First-principles data

Si₈C₅Ge₃ [Cm, monoclinic], As substitutional on Ge (As_Ge) (site 1 of 3), 1 of 6 replaced by DFT-LDA → N(E) within ~0.4 eV of EF 0.136 states/eV per atom